Computed values

1. ZrTi₄N₄ (space group I4/m, #87), -4.5% equibiaxial strain in (001): r2SCAN volume 10.5 Å³/atom
2. ZrMo2O8 (space group C2/c): r2SCAN (remark: without LO-TO splitting) highest zone-center phonon 1025 cm-1
3. La2Au (space group R-3m): PBEsol volume 30.8 Å³/atom
4. AlBiTe₃ (space group P2₁/m, #11): HSE06 calculated smallest direct gap 1.137 eV
5. Cd₅MgS₄Se₂ (space group Cm, #8): HSE06 density 4.616 g/cm³, mean distance to the nearest neighbour 2.543 Å, lattice constant a 15.49 Å, lattice constant b 4.202 Å, lattice constant c 9.992 Å, β of the conventional cell 105.1 °
6. YNiHgSi2 (space group I-4m2): PBEsol bulk modulus 121 GPa
7. PbInTlBr₂I₂ (space group Cm, #8): LDA (remark: doubtful: it includes the strain energy of another functional's geometry) energy of mixing from In2PbBr2I2 and Tl2PbBr2I2 in the C2/m structure 0.687 meV/atom
8. PbCdBa (space group P6₃/mmc, #194): PBEsol density of states within about 0.2 eV of the Fermi level 0.194 states/eV per atom, shear modulus (Hill average) 20.05 GPa, Young's modulus (Hill average) 48.92 GPa, elastic constant C11 79.97 GPa, elastic constant C12 21.98 GPa, elastic constant C13 22.31 GPa